With RPBE//rev-vdW-DF2, we obtain for the reaction Mo(acac)3* → Mo(CH3C(O)CC(CH3)O)(acac)2* + H* on Mo(110) precovered with 4.6 CH3 per nm² (1.75 nm² cell, acac: acetylacetonate) (remark: any barrier to entering the layer is left out) an apparent activation energy relative to the gas-phase reactant of 2.74 eV.

Calculations on the first transition state in the aqueous cleavage of the Si-Si bond of SiH3-SiH3 (a cluster model of silicon) by OH⁻ (2 further explicit waters, etchant at 1 mol/L, associative path; at this point: Si-O forms) with B3LYP-D4/C-PCM yield a Si–Si distance to the leaving group of 2.336 Å, an imaginary-mode frequency ν_i (magnitude) of 99 cm⁻¹, a bond-forming Si–O distance of 2.416 Å and an angle θ between the incipient bond and the bond to the leaving group (LG) of 78 degrees.

With RPBE, we obtain for Fe6 cluster on Cu(100) (lowest form found, unreacted with the surface) (remark: the same calculation in r2SCAN+rVV10 missed its lab check; rests on an intact structure that is metastable against reacting with the surface) an energy gain per atom on clustering of isolated adatoms (positive if clustering is favorable) of 0.80 eV, an E_(N−1) + E_1 − E_N (adsorbed clusters and isolated adatom) of 0.73 eV, an E_f/atom, referenced to the bulk metal of 0.98 eV, an E_b = (E_slab + n E_atom − E_cluster/slab)/n of 3.29 eV, an E_frag (4 + 2 atoms, fragments adsorbed) of 0.83 eV and an E_frag (3 + 3 atoms, fragments adsorbed) of 1.12 eV.

Calculations on Hf0.5Zr0.5O2 + 6.25 at.% Sn (cation basis), orthorhombic Pbca, antipolar (clamped to the polar phase's (111) plane at 0% biaxial strain, in its own lowest orientation, one quasi-random Hf15Zr15Sn2O64 cell) with DFT-r2SCAN (remark: not checked against measurements) yield an energy relative to the polar orthorhombic Pca2_1 film of -9.3 meV per formula unit.

Calculations on an O atom (bonded to 3 Ga; 2.92 Å from the defect) at an O vacancy (charge +2; the missing O was bonded to 1 In and 2 Ga; nearest metals Ga at 2.4 Å, In at 2.5 Å, Ga at 2.5 Å, In at 3.1 Å and Ga at 3.6 Å) in indium gallium oxide (amorphous, 1 In per 2 Ga) with DFT-r2SCAN (remark: not checked against measurements; a learned potential made the glass; includes a lasting rearrangement of the glass; without the cell's charged background, about 0.2 eV higher per unit of positive charge; with the core hole its sign may differ) yield an initial-state chemical shift of the O 1s binding energy from its mean in the defect-free film of -0.09 eV and a ΔE_B(O 1s, initial state) with respect to the same site in the defect-free cell of -0.16 eV.

Calculations on solid C9H19BN2 (SMILES [BH3-]c1n(C(C)C)cc[n+]1C(C)C) (molecular crystal, space group P21/c, 4 formula units per primitive cell) with PBE0-D4//rev-vdW-DF2 (remark: the same calculation in rev-vdW-DF2 missed its lab check on differences between like compounds) yield a magnitude of the static lattice energy (vibrations neglected) of 103.4 kJ/mol, a Δ_subH at 298 K of 97.1 kJ/mol and a D4 vdW part of the vibrationless sublimation energy of 80.1 kJ/mol.

With r²SCAN with semicore states, we obtain for an O atom (bonded to 1 In and 3 Ga at 1.86 to 2.51 Å) in amorphous In-Ga-Zn-O (In:Ga:Zn = 1:4:1) (defect-free, quenched sample 3) (remark: such values missed their lab check; a learned potential made the glass; the sign means little, as η is near 1) a ¹⁷O C_Q of 2.60 MHz.

With LAK on r²SCAN geometries, we obtain for InAlP2 (P-4m2) with 1.56% of the P sites occupied by Si (3.4×10²⁰ cm⁻³) (ordered alloy, periodic array of neutral dopants, at the undoped r2SCAN lattice, no spin-orbit coupling) (remark: not checked against measurements) a shift due to doping of the lowest-energy minority-spin level arising from the splitting of the valence band maximum (VBM) of -0.072 eV, a spectral weight of the lowest sublevel of the split VB edge for minority spin of 39 %, a dopant-induced shift ΔE of the second-lowest sublevel of the minority-spin valence-band edge of 0.074 eV, a spectral weight of the 2nd-lowest sublevel of the split VB edge for minority spin of 43 %, a doping-induced energy shift of the third-lowest VBM-derived level, minority spin of 0.631 eV and a spectral weight, third-lowest split VBM level, minority spin of 10 %.

Calculations on the reaction O-H* + Co(MeCp)2 → O-Co(MeCp)* + MeCpH (first ligand exchange) on hydroxylated α-cristobalite SiO2(101) with 4.9 single silanols per nm² (1.63 nm² cell) with HSE06-D3(BJ)//r²SCAN+rVV10 (remark: not checked against measurements) yield a pre-reaction adsorption energy, negative when bound of -0.90 eV and a ΔE_rxn from the separated reactants to the adsorbed products, prior to desorption of 0.45 eV.

Calculations on a zirconium atom occupying a hafnium lattice site adjacent to a missing oxygen atom (Zr_Hf–v_O) in ferroelectric orthorhombic HfO2 (charge -1, spin 1/2, on the O site with 4 Hf at a mean 2.18 Å, about C1 symmetry, nucleus: Zr with 6 O at 2.10 to 2.42 Å, part of the defect and with the most spin) with DD-PBE0 on HSE06 geometries (remark: hardly checked against measurements for such a metal; much of the isotropic part may be the PAW potential's error; the isotropic part is numerically unsure by about 3 MHz; the electron may be partly the host's own; the orbital term is left out, and may be large; the isotropic part lacks core polarization) yield a ⁹¹Zr isotropic hyperfine coupling constant of 50.5 MHz.

With DFT-PBEsol, we obtain for the band of the Si-H stretch of SiH bonded to two Ge and Si (one mode per cell) at the reacting site after the step GeH4(g) → GeH3* + H* (at the two atoms of one dimer (bare Si and bare Si)) on bare Si0.25Ge0.75(001)-2×1 (2.5 nm² cell) (remark: not checked against measurements; the product may have lower forms) an IR intensity per cell from the dynamic dipole normal to the surface of 21 km/mol.

With DFT-r2SCAN, we obtain for O_i defect in amorphous In-Ga-Zn oxide, cation ratio In:Ga:Zn = 10:1:1 (charge 0, as a peroxide ion, with O bonded to In at 2.17 Å, In at 2.21 Å, and O bonded to In at 2.16 Å, In at 2.24 Å) (remark: a learned potential made the glass) a bond length d(O-O) of 1.483 Å, a highest local vibrational mode frequency of the defect (harmonic, frozen host) of 859 cm⁻¹ and a mean atoms-in-molecules (AIM) charge of that oxygen of -0.69 e.

Calculations on Ga on As's site next to Te on As's site in zinc-blende GaAs [F-43m] (in its lowest form at each charge) with DFT-r2SCAN yield a V_rel (q = -1, E_F = VBM) of 17.5 Å3, a relaxation volume of the defect with charge -1, electron chemical potential at the CBM of -0.2 Å3, a (dE_f/dε_∥)_min over orientations, (001) biaxial strain, tension positive, q = -1, E_F = E_VBM of -92 meV/%, a maximum dE_f/dε over defect orientations for biaxial tensile strain in the (001) plane, q = -1, E_F at the VBM of -87 meV/%, a strain sensitivity of the defect formation energy under [110] uniaxial tensile stress, signed minimum over orientations (q = -1, Fermi level at VBM) of -46 meV/% and a maximum strain derivative of the defect formation energy over orientations, uniaxial tension along [110], charge state -1, Fermi level at the VBM of -42 meV/%.

Calculations on Co(CO)2 adsorbed on Si-terminated CoSi2(111) precovered with 2.7 Co per nm² (1.12 nm² cell) with RPBE//rev-vdW-DF2 (remark: the same calculation in rev-vdW-DF2 missed its lab check on clean surfaces; the program warned about an electronic state) yield a formation energy relative to Co(s), CH4(g), H2O(g) and H2(g) of 2.92 eV and an adsorption energy penalty vs. the clean surface (positive = weaker binding) of 0.17 eV.

With rev-vdW-DF2, we obtain for an ordered monolayer of the thiol C6H6S (R-SH → RS* + H*, R = phenyl, H* on a surface anion) on clean rutile SnO2 (110) surface (3.11 molecules per nm², 2 per cell) (remark: not checked against measurements; sensitive to the slab's thickness) a grafting energy per molecule from the vapour onto the ungrafted surface (favourable when negative) of -2.02 eV and an area-normalized reaction energy with respect to the uncoated substrate and the vapor (negative values favorable) of -6.3 eV/nm².

With r²SCAN+rVV10, we obtain for the initially clean SrO-terminated tetragonal SrTiO3(001) slab with 7.4 HCl per square nanometre adsorbed (1.21 nm² cell) (remark: a rebuilt layer, which a real surface needn't reach; from a provisional projection) an initial-state average ICOHP of the back bonds to O left unbroken, for surface Sr that gains 2 added Cl neighbours of -0.62 eV and an ICOHP_avg,after of retained Sr–O back bonds for surface Sr coordinated by 2 added Cl of -0.63 eV.

With harmonic transition-state theory on optB88-vdW//rev-vdW-DF2, we obtain for the reaction Ru(Me-amd)2(CO)2* → Ru(Me-amd)2(CO)* + CO* on Ru(0001) precovered with 5.0 CH3 per nm² (1.59 nm² cell, Me-amd: N,N'-dimethylacetamidinate) (remark: the same calculation in rev-vdW-DF2 missed its lab check on clean surfaces' barriers; may be too fast, as any rise to the separated fragments isn't counted) a log10(k_f/s⁻¹) at 200 °C of 7.9, a log10(k_f/s⁻¹) at 300 °C of 8.9 and a log10(k_f/s⁻¹) at 400 °C of 9.7.

Calculations on a calcium atom occupying a lanthanum lattice site adjacent to a nitrogen atom occupying an oxygen lattice site (Ca_La–N_O) in rhombohedral LaAlO3 (in its lowest form at each charge) with DFT-HSE06 (remark: rough, as the host's stress is far from linear; not checked against measurements) yield a hydrostatic strain-induced shift in formation energy for charge state q = +2 at ΔV/V = -1.5%, with E_F at the valence band maximum of 126 meV, a hydrostatic strain-induced shift in formation energy for charge state q = +2 at ΔV/V = +1.5%, with E_F at the valence band maximum of -136 meV, a change in defect formation energy at +2% biaxial strain in the (001) plane for charge state +2, with the Fermi level at the VBM of -260 meV and a ΔE_form (-1% strain, uniaxial stress ∥ [100], q = +2, E_F at VBM, most stable orientation) of 119 meV.

With transition-state theory with Eckart tunneling on CCSD(T)//ωB97X-D3(BJ), we obtain for the homogeneous gas reaction SiH3N(CH3)2 + CF3 → SiH3N(CH2)(CH3) + CHF3 (abstraction route) (remark: this method's rates of abstraction were about tenfold off measurements) a log10 of the bimolecular rate constant in cm³/(molecule·s) at 100 °C (high-pressure limit) of -16.7, a log10 of the bimolecular rate constant in cm³/(molecule·s) at 200 °C (high-pressure limit) of -16.2, a log10 of the bimolecular rate constant in cm³/(molecule·s) at 300 °C (high-pressure limit) of -15.8 and a log10 of the bimolecular rate constant in cm³/(molecule·s) at 400 °C (high-pressure limit) of -15.5.

Calculations on an yttrium atom occupying a lanthanum lattice site (Y_La) in hexagonal La2O3 [P-3m1, #164] (charge -1, spin 1/2, about Cs symmetry, nucleus: La with 7 O at 2.30 to 2.76 Å, 6.74 Å from the atom with the most spin) with PBEsol on HSE06 geometries (remark: hardly checked against measurements for such a metal; the defect's images may have set the spin's place; the orbital term is left out, and may be large; the isotropic part lacks core polarization) yield an A_iso(¹³⁹La) of 17.2 MHz and a lanthanum-139 axial hyperfine parameter b (with A∥ = a + 2b) of 0.28 MHz.

With ωB97M-V/SMD//B3LYP-D4, we obtain for the Si-O hydrolysis step in acidic wet etching of low-k OSG (modeled by the Si(CH3)(OH)2-OH cluster) with aqueous H3O⁺ (3 further explicit waters, etchant at 1 mol/L, associative path) (remark: this method missed its lab check; probably too high, as the hydronium must stay beside the bond) a largest free energy barrier at 25 °C measured from the reactants or any preceding minimum of 76.5 kJ/mol, a common logarithm of the transition-state theory (TST) rate per bond per second in 1 molar etchant at 25 °C of -0.6 and a log_10 of the second-order transition-state theory rate constant per bond in M⁻¹ s⁻¹ (25 °C, dilute limit) of -0.6.

With HISS, we obtain for the O interstitial near the interfaces of a Hf0.5Zr0.5O2/SiO2/Si(001) gate stack (1.5 Å into the amorphous SiO2 from interface 3, the second interface of SiO2 with Hf0.5Zr0.5O2, bonded to 1 O + 1 Si at charge 0, bonded to 2 Si at charge -2, Fermi level at the VBM of Si, against O2 molecules) (remark: one site in one model; not converged with the cell's size; not checked against measurements) a ΔE_f, charge state -1 of 1.01 eV and a ΔE_f, charge state -2 of -0.27 eV.

Calculations on an ordered monolayer of the thiol C18H38S (R-SH → RS* + ½ H2, R = octadecyl) on clean (001) surface of tetragonal, β-Mo2N-structured W2N (3.64 molecules per nm², 2 per cell) with rev-vdW-DF2 (remark: this kind of calculation missed its lab check) yield a SAM thickness (uncoated surface's top atom to molecules' top atom, H atoms excluded) of 16.3 Å.

With HSE06-D3(BJ) on r²SCAN+rVV10 geometries, we obtain for one N atom on free-standing monolayer h-BN with a four-atom hole (one N and its three neighbours) whose 6 rim atoms are replaced by O (at the transition state for passing through) (remark: changing places with one of the sheet's atoms may be far easier) a net magnetic moment of 3 μ_B and a calculated gap between the highest occupied and lowest unoccupied states at Γ for a sheet supercell of 68 atoms of 5.76 eV.

Calculations on Se-doped SiGe (F-43m, 7.3×10²⁰ cm⁻³, 3.12% of Ge sites substituted) (ordered alloy, periodic array of neutral dopants, at the undoped r2SCAN lattice, no spin-orbit coupling) with DFT-r2SCAN (remark: not checked against measurements; its carriers are neither clearly free nor bound) yield a calculated mean energy of the in-gap impurity band above the valence band maximum of 0.76 eV, a calculated lowest energy of the dopant-induced band in the gap, referenced to the top of the valence band of 0.28 eV, a calculated energy above the VBM of the top of the impurity band in the bandgap of 0.95 eV, an in-gap impurity band (IB) occupancy of 91 %, a Se contribution to the impurity band in the band gap of 13 % and a weight of the in-gap impurity band on the neighbors of Se of 36 %.

With r²SCAN-D4//ωB97X-D3(BJ), we obtain for the gas-phase conversion of SiBr4 to SiBr3N(CH3)2 via protonolysis by HN(CH3)2 with release of HBr an enthalpy of reaction at 298 K of 4.8 kJ/mol.

Calculations on a C atom (in C2H2; bonded to H and C, and to Si of the surface) of reacted C2H2 (inserted into a surface Ge-Si bond) on H/Si0.5Ge0.5(100)-(2×1) with two H per dimer, one on each atom (coverage 0.82 per nm²) with PBEsol ΔSCF on r²SCAN+rVV10 geometries (remark: not checked against measurements; one random arrangement of the alloy; other products may be lower; less sure, as electrons probably drifted into a level that the hole pulls down) yield a ΔE_B(C 1s) relative to gas-phase C2H2 (C bonded to H and C) of -3.00 eV.

Calculations on CHC adsorbed on Ru/Si-terminated CsCl-type RuSi(110) precovered with 9.3 SiCl per nm² (0.97 nm² cell) with rev-vdW-DF2 (remark: the surface itself rearranges; the layer rearranges into a lower form than its reference) yield a shortest adsorbate-to-substrate C–Si bond distance of 1.81 Å, a shortest adsorbate-to-substrate C–Ru bond distance of 2.05 Å, a C-C bond length of the adsorbed species of 1.42 Å and a d_C–H of the adsorbed species of 1.09 Å.

Calculations on a vacancy of Si next to interstitial O in 4H-SiC [P63mc] (on the hexagonal site of Si, net spin 1 μB at charge +1 and 0 μB at charge 0) with HISS + one-dimensional multiphonon theory with HSE06 coupling (remark: the same atoms are lower as another defect; the spin is unsure; may be a broken-symmetry spin state; the carrier changes its orbital on the way; from an extrapolated curve; other routes probably dominate; such values missed their lab check badly, and real capture can be far faster) yield a direct nonradiative multiphonon electron capture cross section at T = 300 K, initial charge state +1 of 4.2e-17 cm².

Calculations on substitutional gold (Au_Ge) in α-Ge (in its lowest form at each charge) with DFT-HSE06 (remark: the spin is unsure; a charge isn't stable at this strain) yield a formation energy relative to the unstrained crystal at -2% biaxial strain in the (001) plane, most stable orientation, defect charge 0 of 35 meV and a formation energy relative to the unstrained crystal at +2% biaxial strain in the (001) plane, most stable orientation, defect charge 0 of -79 meV.

Calculations on the ligand-exchange channel of the gas-phase RhCl3 + SiH3N(CH3)2 reaction leading to Rh(N(CH3)2)Cl2 + SiH3Cl with PW6B95-D3(BJ)//ωB97X-D3(BJ) (remark: not checked against measurements; a ground state's spin is unsure) yield an enthalpy of reaction at 298 K of -87.0 kJ/mol.

Calculations on a Cl atom (bonded to Ga of the surface; accepting 3 H bonds from O) of reacted SiMe3Cl (split into C3H9Si (on O) and Cl (on Ga)) on β-phase Ga2O3 (010) facet with a hydroxyl layer of 5.8 terminally bound and 5.8 bridge-bonded OH per nm² (coverage 0.73 per nm²) with r²SCAN ΔSCF on r²SCAN+rVV10 geometries (remark: not checked against measurements; other products may be lower) yield a Cl 2p3/2 XPS chemical shift from Cl bound to Si in gas-phase chlorotrimethylsilane (TMSCl) of -1.91 eV, an initial-state part of the Cl 2p3/2 shift (relative to Cl bonded to Si in gaseous SiMe3Cl) of -0.39 eV and a final-state (screening) part of the Cl 2p3/2 shift (relative to Cl bonded to Si in gaseous SiMe3Cl) of -1.52 eV.